First-principles data

1. Ba1 O6 Ru1 Sr1 Ti1 (space group F-43m), +3% uniaxial strain parallel to [111]: DFT (r2SCAN) DOS within ~0.2 eV of EF 0.220 states/eV per atom, spin polarisation of the electronic states near the Fermi level -100 %, maximum local spin moment 1.254 μ_B, strain energy 8.745 meV atom⁻¹, uniaxial stress σ (positive in tension) 7.503 GPa
2. LiSmPd2P2 (space group P-3m1): PBEsol+SOC DOS within ~0.2 eV of EF 1.723 states/eV per atom, maximum local spin moment 5.270 μ_B, maximum absolute local orbital moment 1.935 μ_B